Simulation summary

Task: estimate the DFT (r2SCAN) result for Tb2S3 (Pnma) (remark: 4f levels left out).
Answer: linear pressure coefficient of E_g -39.0 meV/GPa, calculated dE_g/d ln V 3.29 eV, calculated V(∂E_g^dir/∂V) 3.29 eV and bulk modulus 84.4 GPa

Q: What does r2SCAN+U give for SnTiMnO6 (P42nm)?
A: The linear pressure coefficient of E_g is 28.2 meV/GPa, the calculated dE_g/d ln V is -6.31 eV, the calculated V(∂E_g^dir/∂V) is -6.31 eV, the d ln M/d ln V is 0.56 and the bulk modulus is 224 GPa.

Task: estimate the r2SCAN+rVV10 result for TiInAg3S4 (P-43m).
Answer: linear pressure coefficient of E_g 13.4 meV/GPa, calculated dE_g/d ln V -0.54 eV and bulk modulus 40.2 GPa

Q: What does DFT (r2SCAN) give for TaInBaO5 (C2/c)?
A: The linear pressure coefficient of E_g is 67.3 meV/GPa, the calculated dE_g/d ln V is -5.64 eV, the calculated V(∂E_g^dir/∂V) is -5.52 eV and the bulk modulus is 83.8 GPa.